Simulation summary

r2SCAN meta-GGA gives intermetallic LaLu2In3 (space group P4/mmm, No. 123) a bulk modulus of 61 GPa.

r2SCAN+rVV10 gives HgSiPH (space group P3m1, No. 156) a formation energy of -0.04 eV/atom.

DFT-LDA gives intermetallic TiIr5 (space group Cmmm, No. 65) (remark: doubtful: it includes the strain energy of another functional's geometry) a formation energy of -0.46 eV/atom.

r2SCAN meta-GGA predicts that Rb2VCl3F (space group Immm, No. 71) (+1.6% uniaxial strain along [001]) (remark: not the ground state) has a lowest optical phonon at the zone centre (negative if imaginary) of 48.00 cm⁻¹.

HLE17 gives the lead tin cadmium telluride Pb2Sn2CdTe5 (space group P3m1, No. 156) a mean electron effective mass of 0.23 m_e.

GGA-PBEsol predicts that the strontium aluminum niobium oxide Sr2AlNbO6 (space group I4/m, No. 87) has a calculated smallest direct gap of 3.089 eV.

r2SCAN meta-GGA gives the strontium nickel hydride SrNiH6 (space group R-3m, No. 166) a lowest optical phonon at the zone centre (negative if imaginary) of 108.0 cm⁻¹, a mean electronic relative permittivity of 4.580, a long-wavelength refractive index (mean over directions) of 2.140 and a birefringence (extraordinary less ordinary index) of 0.069.

GFN1-xTB (tight binding) gives TiSi4C5 (space group P3m1, No. 156) a bulk modulus of 192 GPa.

BEEF-vdW predicts that Hf7ZrAl4 (space group Cm) has a volume of 20.5 Å³/atom.

GGA-PBEsol predicts that SnSbO2I (space group I4mm) has a lowest optical phonon at the zone centre (negative if imaginary) of 59.18 cm⁻¹, a mean electronic relative permittivity of 9.229 and a long-wavelength refractive index (mean over directions) of 3.038.

mBEEF predicts that NaCaP (space group F-43m) has a calculated band gap of 2.50 eV.

optB88-vdW gives Bi2Si2O7 (space group C2/m, No. 12) a volume of 14.3 Å³/atom.